{"compound": "amorphous SiO2 with 4.1 OH/nm²", "system": "reaction O-H* + Hf(MeCp)2Me(OMe) → O-Hf(MeCp)2Me* + MeOH (Hf(MeCp)2Me(OMe) = methoxo(methyl)bis(methylcyclopentadienyl)hafnium) at a full inhibitor layer of bis(dimethylamino)dimethylsilane (bound by SiMe2(NMe2)2 + H* → SiC4H12N* + C2H7N; 2.1 per nm²), 1.45 nm² supercell, gas pressure 10 Pa", "method": "transition-state theory on HSE06-D3(BJ)//r2SCAN+rVV10", "remark": "not checked against measurements; one patch of a glass that a learned potential made; the slab has a lower form; with estimated vibrations", "log10 of the net turnover frequency in s⁻¹ at 150 °C, neglecting competing reactions": -15.2, "log10 of the net turnover frequency in s⁻¹ at 250 °C, neglecting competing reactions": -13.4, "log10 of the net turnover frequency in s⁻¹ at 350 °C, neglecting competing reactions": -12.2}
{"compound": "amorphous InGaZnO_x (In/Ga/Zn molar ratio 4/2/3)", "system": "Zn atom (bonded to 4 O; 2.35 Å from the defect) at an O vacancy (charge +2; the missing O was bonded to 1 Ga and 2 Zn; nearest metals Zn at 2.0 Å, Ga at 2.1 Å, Zn at 2.3 Å, In at 3.5 Å and Ga at 3.6 Å)", "method": "r2SCAN", "remark": "not checked against measurements; a learned potential made the glass; without the cell's charged background, about 0.2 eV higher per unit of positive charge; with the core hole its sign may differ", "ΔEB(Zn 1s, initial state) with respect to the pristine-film Zn average [eV]": 0.17, "Zn 1s binding energy shift in the initial-state approximation, relative to the same atom without the defect [eV]": 0.57}
{"compound": "CH2OH on O-precovered Ru(0001) (3.9 O/nm²)", "system": "in-plane cell area 1.02 nm²", "method": "rev-vdW-DF2", "net QTAIM charge on the adsorbate [e]": -0.13, "Δφ on adsorption [eV]": -0.54, "harmonic ν_max of the adsorbate [cm⁻¹]": 3552}
{"compound": "In3S4", "space_group": "Fd-3m", "system": "r2SCAN structure", "method": "HSE06 + Boltzmann transport with a constant relaxation time", "remark": "the same calculation in r2SCAN missed its lab check on Hall coefficients for a constant mean free path", "weak-field ordinary Hall coefficient at 295 K [×10⁻¹⁰ m³/C]": -7.99}
{"compound": "gas-phase bond fission of SnF2(NH2)2 yielding SnF(NH2)2 + F", "method": "ωB97M-V//ωB97X-D3(BJ)", "remark": "not checked against measurements", "0 K bond dissociation energy [eV]": 4.88}
{"compound": "polar o-phase (Pca21) Hf0.5Zr0.5O2 (101) film with 8 layers of metal ions and vacuum on both sides", "system": "polar c axis, alternating Hf and Zr planes, 1×2 supercell, 3 F⁻ adsorbed on the positive surface and 3 O replaced by F on the negative surface per 74 Å² cell", "method": "one-shot HSE06 on r2SCAN+rVV10 orbitals and geometries", "remark": "this method missed its lab check; the k-mesh can miss a band edge", "ionisation energy I from bulk Ev at the surface with positive bound charge [eV]": 8.34, "ionization energy (IE) from the bulk VBM at the face with negative polarization charge [eV]": 8.03}
{"compound": "thermal-mode ALD Rh on Rh(211) (precursor: Rh(CH2CHCH2)3, co-reactant: N2H4)", "system": "doses: 10 Pa for 2 s then 100 Pa for 10 s, with 5 s purges", "method": "a mean-field microkinetic model on RPBE//rev-vdW-DF2 (worse than guessing on published processes)", "remark": "this model missed its lab check; every site acts as a step edge in the model; the precursor already loosens a ligand as it lands; the model has no sink for the precursor's carbon, so any that stays limits growth; no growth of Rh, with solid C favoured; that may be false, as this functional puts deposition too far uphill", "net Rh deposition per ALD cycle at 100 °C [atoms/nm²]": 0.030, "net Rh deposition per ALD cycle at 200 °C [atoms/nm²]": 0.012}
{"compound": "neutral Sc atom interacting with a neutral Au atom in vacuum", "system": "lowest electronic state found, unrestricted calculation", "method": "scalar-relativistic r2SCAN", "net number of unpaired electrons at 1.3 Å": 2, "net number of unpaired electrons at 1.4 Å": 2, "net number of unpaired electrons at 1.5 Å": 2, "net number of unpaired electrons at 1.6 Å": 2, "net number of unpaired electrons at 1.8 Å": 2, "net number of unpaired electrons at 2 Å": 2}
{"compound": "amorphous In-Zn-O with In:Zn = 1:3", "system": "Zn atom (bonded to 4 O; 3.84 Å from the defect) at an O vacancy (charge 0; the missing O was bonded to 2 In and 2 Zn; nearest metals Zn at 1.6 Å, In at 2.0 Å, Zn at 2.2 Å, In at 2.6 Å and Zn at 2.7 Å)", "method": "LAK on r2SCAN geometries", "remark": "such values missed their lab check; a learned potential made the glass; it may ionize in a larger cell", "⁶⁷Zn quadrupole coupling constant (C_Q) [MHz]": 15.4}
{"compound": "neutral K atom interacting with a neutral Mn atom in vacuum", "system": "lowest electronic state obtained, classical binary collision, repulsive part of the potential only, energy in the centre-of-mass frame", "method": "scalar-relativistic r2SCAN", "remark": "not checked against measurements", "σm at 100 eV [Å²]": 3.17, "σm at 300 eV [Å²]": 1.83, "σm at 1000 eV [Å²]": 0.960, "σm at 3000 eV [Å²]": 0.453}
{"compound": "Si(100)-(2×1):H with one H on each dimer atom", "system": "etch step (*Si)2(*SiH)SiH + HBr(g) → (*Si)2(*SiH)SiBr + H2(g) (HBr replacing H), surface area of 1.18 nm² per cell", "method": "ωB97M-V//r2SCAN+rVV10 with a CCSD(T) cluster correction", "remark": "r2SCAN+rVV10 missed its lab check on barriers", "reaction barrier with respect to the adsorbed reactant [eV]": 1.36, "apparent activation barrier relative to the separated reactants [eV]": 1.17, "reverse activation barrier relative to the adsorbed products [eV]": 2.09, "max_(i<j) (Ej − Ei) along the reaction path, including desorption [eV]": 1.36}
{"compound": "amorphous InGaZnO_x (In/Ga/Zn molar ratio 1/1/2)", "system": "Ga atom (bonded to 5 O at 1.84 to 2.14 Å), melt-quench model no. 3, without defects", "method": "r2SCAN", "remark": "such values missed their lab check; a learned potential made the glass", "⁷¹Ga quadrupole coupling C_Q (eQV_zz/h) [MHz]": -16.0, "electric field gradient asymmetry parameter": 0.72}
{"compound": "amorphous Al2O3 with 7.2 OH/nm²", "system": "reaction [C2H2N3]* + Mo(CO)6 → [C2H2N3]Mo(CO)5* + CO at a full inhibitor layer of 1,2,4-triazole (bound by triazole + OH* → C2H2N3* + H2O; 2.7 per nm²), 1.11 nm² supercell, gas pressure 10 Pa", "method": "transition-state theory on rev-vdW-DF2//r2SCAN+rVV10", "remark": "not checked against measurements; an unconfirmed saddle; one patch of a glass that a learned potential made; the slab has a lower form; with estimated vibrations", "log10 of the first-order rate constant for reaction of the adsorbed species, in s⁻¹, at 250 °C": -2.7}
{"compound": "AlCpI2 adsorbed on Al/Rh-terminated RhAl(110)", "method": "detailed balance with unit sticking on rev-vdW-DF2", "remark": "this method missed its lab check on binding energies; some starts fell apart, so it may be short-lived", "log10 k_des (s⁻¹) at 200 °C": -14.1, "log10 k_des (s⁻¹) at 300 °C": -8.3, "log10 k_des (s⁻¹) at 400 °C": -4.2}
{"compound": "C", "space_group": "Fd-3m, cubic", "system": "substitutional Mo (Mo_C), net spin moment: 1 μB for charge +1, 2 μB for charge 0", "method": "HISS", "offset ΔQ of the potential energy curve minima for charge states +1 and 0 [amu^½ Å]": 0.37, "ΔR_max between charge states +1 and 0 [angstrom]": 0.03}
{"compound": "gas-phase dissociative electron attachment e⁻ + MgMe(OH) → MgMe⁻ + OH", "method": "r2SCAN-D4//ωB97X-D3(BJ)", "remark": "not checked against measurements", "minimum energy thermochemically required for the reaction at 0 K [eV]": 3.80}
{"compound": "atomic C adsorbed on Al-terminated Al3Ta(110)", "method": "rev-vdW-DF2", "net QTAIM charge on the adsorbate [e]": -2.43, "work function shift on adsorption at 1 adsorbate per 1.4 nm² [eV]": 0.07, "harmonic ν_max of the adsorbate [cm⁻¹]": 558}
{"compound": "ZnInGaO4", "space_group": "R3m", "system": "V on In's site, ordered model, charge +2", "method": "r2SCAN", "off-center displacement of V [angstrom]": 0.25}
{"compound": "step in which adsorbed CH2C(O)CHC(C)O and adsorbed O react to give adsorbed CH2C(O)CC(C)O and adsorbed OH on Mo(321)", "method": "RPBE//rev-vdW-DF2", "activation energy relative to the separately adsorbed reactants [eV]": 1.77}
{"compound": "otherwise adsorbate-free Ge(001)-(2×1)", "system": "reaction Cl* + H* → HCl(g) (recombinative desorption) at neighbouring atoms of two dimers in one row (Ge-Cl and Si-H), A = 2.56 nm² per surface cell", "method": "r2SCAN+rVV10", "remark": "this method missed its lab check on barriers; no saddle was found", "activation energy Ea [eV]": 2.14}
{"compound": "polar orthorhombic (Pca21) ZrO2 with Ce on 6.25% of the cation sites", "system": "single-domain (001) epitaxial film at -1% in-plane biaxial strain, single Zr30Ce2O64 SQS, 1 ∥ long axis, 3 ∥ polarization defined relative to the fluorite phase", "method": "LDA", "remark": "not checked against measurements", "stiffness tensor element c11 [GPa]": 418, "stiffness tensor element c22 [GPa]": 394, "stiffness tensor element c33 [GPa]": 389, "stiffness tensor element c23 [GPa]": 145, "stiffness tensor element c13 [GPa]": 144, "stiffness tensor element c12 [GPa]": 188}
{"compound": "polar o-phase (Pca21) HfO2 (101) film with 6 layers of metal ions and vacuum on both sides", "system": "polar c axis, OH⁻ groups added to the positive face and H⁺ ions to the negative face, 1 of each per 36 Å² surface cell", "method": "one-shot HSE06 on r2SCAN+rVV10 orbitals and geometries", "remark": "not checked against measurements", "surface formation energy (mean of both faces, relative to the crystal and free H2O at 0 K) [J/m²]": 1.25, "ΔE vs. bulk m-phase (P21/c) and free H2O at 0 K [meV per cation]": 546.3, "parent bulk phase energy with the monoclinic (P21/c) bulk set to zero [meV per cation]": 71.9, "total-energy change per pair of compensating surface charges, relative to the bare film, with H2O consumed (negative if favored) [eV]": -3.089}
{"compound": "IrF6 + Al(CH3)3 → Ir(CH3)F5 + Al(CH3)2F (gas-phase ligand exchange)", "method": "r2SCAN-D4//ωB97X-D3(BJ)", "remark": "not checked against measurements; strong spin-orbit coupling is left out", "298 K reaction enthalpy [kJ/mol]": -185.7}
{"compound": "dysprosium-doped ZrO2 in the polar Pca2_1 phase, Dy on 6.25% of cation sites with compensating V_O on 1.56% of O sites", "system": "fully relaxed, one Zr30Dy2O63 special quasirandom structure (SQS), single-domain, x_1 along the long axis and x_3 along P, with P referenced to fluorite", "method": "HSE06", "remark": "not checked against measurements", "piezoelectric charge coefficient (d33) [pm/V]": -1.4, "piezoelectric charge coefficient (d31) [pm/V]": -3.4, "piezoelectric charge coefficient (d32) [pm/V]": -2.7, "piezoelectric charge coefficient (d15) [pm/V]": -3.7, "piezoelectric charge coefficient (d24) [pm/V]": 7.5, "piezoelectric strain coefficient d33,f of a laterally clamped film, along c [pm/V]": -3.23}
{"compound": "step in which adsorbed CH3C(CH3)NC(CH3)NC(CH2)CH2 and adsorbed O react to give adsorbed CH3C(CH2)NC(CH3)NC(CH2)CH2 and adsorbed OH on Cu(111)", "method": "rev-vdW-DF2", "remark": "this method missed its lab check", "activation energy relative to the separately adsorbed reactants [eV]": 0.20}
{"compound": "gaseous TiF(OH)3", "method": "PBE0-D3(BJ)", "Ti-F bond length (central atom to ligand) [angstrom]": 1.770, "Ti-O bond length (central atom to ligand) [angstrom]": 1.790, "q(Ti) of the central atom, IAO [e]": 1.63, "Bader charge of the central Ti atom [e]": 2.39}
{"compound": "amorphous InGaZnO_x (In/Ga/Zn molar ratio 1/3/6)", "system": "O atom (bonded to 2 Ga and 1 Zn; 2.92 Å from the defect) at interstitial H (charge -1; as H on metal; nearest metals Ga at 1.6 Å, In at 2.4 Å, Zn at 2.9 Å, Ga at 2.9 Å and Ga at 3.0 Å)", "method": "r2SCAN", "remark": "not checked against measurements; a learned potential made the glass; usually not the lowest form at this charge; without the cell's charged background, about 0.2 eV higher per unit of positive charge; with the core hole its sign may differ", "ΔEB(O 1s, initial state) with respect to the pristine-film O average [eV]": 0.20, "O 1s binding energy shift in the initial-state approximation, relative to the same atom without the defect [eV]": 0.13}
{"compound": "amorphous SiOCN with 11% H (modelled as Si40O40N18C10H14)", "system": "one triplet O2 molecule, at one cell's bottleneck, in a ring of 8 Si, 1 C, 2 N and 5 O atoms, centred 2.12 Å from the nearest atom of the undisturbed glass, closest contact O to H 2.27 Å", "method": "r2SCAN+rVV10", "remark": "the glass is a bond-switching model; the search can miss sites where the gas takes an electron or reacts", "hopping distance for the barrier crossing [angstrom]": 5.4, "maximum displacement of any glass atom between the initial and final states of the hop [angstrom]": 0.0, "Em of that single hop from its higher-energy site (coarser settings) [eV]": 0.38, "single-hop migration barrier from the deeper site (coarser settings) [eV]": 0.38}
{"compound": "GaN", "system": "vacancy–H defect pair (V_N–H_i), charge +1, spin 1/2, about Cs symmetry, nucleus: H with 2 Ga at 1.79 Å, part of the defect, 2.5 Å from the atom with the most spin", "method": "HSE06", "remark": "this charge is never the stable one", "isotropic hyperfine constant a of the ¹H nucleus [MHz]": 117, "¹H dipolar hyperfine coupling T (A∥ = a_iso + 2T) [MHz]": 6.56, "∫(ρ↑ − ρ↓) dV over the atom's Voronoi cell [electrons]": 0.160, "spin-up minus spin-down s occupation in the atom's PAW sphere [electrons]": 0.030, "p-orbital spin population in the atom's PAW sphere [electrons]": 0.003}
{"compound": "amorphous Ta2O5 with 4.7 OH/nm²", "system": "reaction Ru(tmm)(CO)3 → Ru(tmm)(CO)2* + CO (Ru(tmm)(CO)3 = tricarbonyl(trimethylenemethane)ruthenium) at a full inhibitor layer of ethanol (bound by EtOH + OH* → C2H5O* + H2O; 4.7 per nm²), less one molecule per cell,, 1.27 nm² supercell, gas pressure 10 Pa", "method": "transition-state theory on r2SCAN+rVV10", "remark": "not checked against measurements; a higher saddle may lie on the way; from a constrained structure, not a true saddle; one patch of a glass that a learned potential made; the constraint may raise the top; the slab has a lower form; with estimated vibrations", "log10 of the net turnover frequency in s⁻¹ at 150 °C, neglecting competing reactions": -34.7, "log10 of the net turnover frequency in s⁻¹ at 250 °C, neglecting competing reactions": -28.2, "log10 of the net turnover frequency in s⁻¹ at 350 °C, neglecting competing reactions": -23.8}
{"compound": "bcc W(110) / 7 atomic planes of N-terminated rock-salt TiN(111) / hcp Ru(0001) junction", "system": "lowest layer named first, shared in-plane supercell holding 10:9:12 surface cells, peak strain 3.1%, angle between close-packed rows across the lower interface 0°, across the upper 29°", "method": "r2SCAN", "remark": "an idealized interface", "interlayer separation, TiN to upper ruthenium [angstrom]": 1.68, "d_min(N-Ru) between the TiN and the top Ru [angstrom]": 1.96, "d_min(Ti-Ru) between the TiN and the top Ru [angstrom]": 2.83}
{"compound": "cubic SrTiO3", "system": "Ti-site Co (Co_Ti)", "method": "HSE06", "nearest-neighbour Co–O distance, charge state 0 [angstrom]": 1.88, "off-center displacement of Co (charge state 0) [angstrom]": 0.00, "nearest-neighbour Co–O distance, charge state -1 [angstrom]": 1.94, "off-center displacement of Co (charge state -1) [angstrom]": 0.00, "nearest-neighbour Co–O distance, charge state -2 [angstrom]": 2.03, "off-center displacement of Co (charge state -2) [angstrom]": 0.00}